crystal, symmetry, case, method, remark, heat of formation [eV atom⁻¹]
Na2CuSbS4, Amm2, -, r2SCAN meta-GGA, -, -0.5
triclinic NbPtS2TeSe, "P1, triclinic", P1 order with 80% unlike pairs, HSE06+D3(BJ), doubtful: it includes the strain energy of another functional's geometry, -0.6
rhombohedral BaSrSeTe, "R3m, rhombohedral", -, DFT (PBEsol), -, -1.9
monoclinic Ir2Co2RhAl5, "C2/m, monoclinic", -, r2SCAN meta-GGA, doubtful: it includes the strain energy of another functional's geometry, -0.9